Computed values

- tetragonal InWV2 (P4/mmm, tetragonal): PBEsol+DMFT maximum long-time d-shell magnetic moment in the paramagnetic phase 0.349 Bohr magnetons, largest instantaneous d-shell magnetic moment 1.904 Bohr magnetons, quasiparticle mass enhancement 1.359
- hexagonal TiZrAs2 (P-6m2, hexagonal): PBEsol+DMFT maximum long-time d-shell magnetic moment in the paramagnetic phase 0.126 Bohr magnetons, largest instantaneous d-shell magnetic moment 1.617 Bohr magnetons, quasiparticle mass enhancement 1.130
- orthorhombic WNbGe2Si2 (Cmmm, orthorhombic): PBEsol+DMFT maximum long-time d-shell magnetic moment in the paramagnetic phase 0.091 Bohr magnetons, largest instantaneous d-shell magnetic moment 1.707 Bohr magnetons, quasiparticle mass enhancement 1.040
- cubic VPd (Pm-3m, cubic): PBEsol+DMFT maximum long-time d-shell magnetic moment in the paramagnetic phase 2.410 Bohr magnetons, largest instantaneous d-shell magnetic moment 2.879 Bohr magnetons